Computed values

Compound & Symmetry & System & Method & Result \\
\hline
AsClNbO5Rb & P4/nmm & (100) facet, 13.4 Å film & DFT (r2SCAN) & surface energy 0.5 J/m² \\
Ge2Bi2Se5 & Cm & (010) surface, 8.6 Å film & hybrid DFT (HSE06) & theoretical smallest direct gap 0.697 eV \\
AlGe4Hf2 & P-4m2 & - & hybrid DFT (HSE06) & formation energy -0.4 eV per atom \\
CInNb2 MAX phase & - & Al-for-In substitution, 1 in 8 & DFT-PBEsol & density of states within about 0.4 eV of the Fermi level 0.428 states/eV per atom \\